Simulation summary

Within hybrid DFT (HSE06), RuPtNi$_2$ (1 0 0) (space group No. 119) (7.3 Å thick film) (remark: doubtful: it includes the strain energy of another functional's geometry) is found to have a surface energy of 2.6 J/m2.
Within sX-LDA, KSnH (1 0 0) (space group No. 40) (14.0 Å thick film) is found to have an electron affinity of 2.8 eV.